- Li3BiO4 (space group P2/c), F substituting for O (6-fold site), 6.25% F: r2SCAN+D3(BJ) M<sub>tot</sub> per cell 1 Bohr magnetons, largest single-site spin moment (m<sub>max</sub>) 0.250 Bohr magnetons
- ZnGaNO(010) surface (space group Pmc2<sub>1</sub>), 11.2 Å film: SevenNet-0 (machine-learned potential) surface energy γ 1.15 J m-2
- ordered TiTa<sub>0.5</sub>Nb<sub>0.5</sub>C (space group P3m1), neutral missing C atom (next to 3 Nb and 3 Ta), 48-atom cell: r2SCAN near-Fermi-level density of states (DOS, window half-width ≈ 0.4 eV) 0.688 states/eV per atom
- ordered Hg<sub>0.2</sub>Zn<sub>0.8</sub>S<sub>0.2</sub>Te<sub>0.8</sub> (space group Cm), neutral Zn interstitial, 30-atom cell, from the pure elements: PET-MAD-S 1.6 (machine-learned potential) defect formation energy 1.43 eV
- BaZn<sub>2</sub>Ga<sub>6</sub> (space group P4/mmm), Ga-site Ge (10-fold site), 1 in 24: PBEsol+D3(BJ) near-Fermi-level density of states (DOS, window half-width ≈ 0.4 eV) 0.340 states/eV per atom
- Ag<sub>5</sub>InSn (space group C2/c), neutral missing In atom, 28-atom cell: PBEsol near-Fermi-level density of states (DOS, window half-width ≈ 0.4 eV) 0.277 states/eV per atom
- Ba3SrO4 (space group Amm2): MACE-MPA-0 (machine-learned potential) (remark: doubtful: the cell and its end members may not have kept one structure) energy of mixing ΔE<sub>mix</sub> (reference states: BaO and SrO, both in space group P42/mnm) 5.042 meV per atom
- Ta2Si (space group I4/mcm), Mo substituting for Ta, 1 in 16: MS-PBEl (remark: doubtful: it includes the strain energy of another functional's geometry) substitution energy E<sub>sub</sub> 0.40 eV
- CaLa<sub>3</sub>Te<sub>4</sub> (space group P6<sub>3</sub>/mmc): HSE06 near-Fermi-level density of states (DOS, window half-width ≈ 0.4 eV) 0.472 states/eV per atom
- VMoSb<sub>4</sub> (space group Cm), Sb-site As (next to 2 Mo, 3 Sb and 1 V), 1 in 24: PET-OMat-S (machine-learned potential) substitution energy E<sub>sub</sub> -0.39 eV
- Ba<sub>2</sub>Au<sub>5</sub>Ge<sub>3</sub> (space group P-4m2), neutral missing Au atom (site 2 of 4), 30-atom cell: LDA near-Fermi-level density of states (DOS, window half-width ≈ 0.4 eV) 0.352 states/eV per atom
- ordered ZrNi<sub>2</sub>In<sub>0.5</sub>Ga<sub>0.5</sub>(11-20) surface (space group P-3m1), 10.4 Å film: r2SCAN near-Fermi-level density of states (DOS, window half-width ≈ 0.2 eV) 0.696 states/eV per atom
- MgPb<sub>4</sub>Se<sub>5</sub> (space group C2/m), neutral Mg-on-Pb antisite (site 1 of 2), 30-atom cell: HSE06 computed largest energy gap near the Fermi level 1.234 eV, computed occupied-unoccupied gap 1.234 eV
- CdSnSeTe (space group R3m), two-dimensional (2D) nanosheet, 4 layers: r2SCAN+rVV10 computed energy band gap 0.00 eV
- Zr<sub>3</sub>Nb<sub>2</sub>Ge<sub>3</sub> (space group P6<sub>3</sub>/mcm), Ge-site Sn, 1 in 12: rev-vdW-DF2 (remark: doubtful: it includes the strain energy of another functional's geometry) substitution energy E<sub>sub</sub> 1.19 eV
- L12 PdCu<sub>3</sub> (space group Pm-3m), Pd-site Bi, 1 in 8: PBEsol substitution energy E<sub>sub</sub> 1.29 eV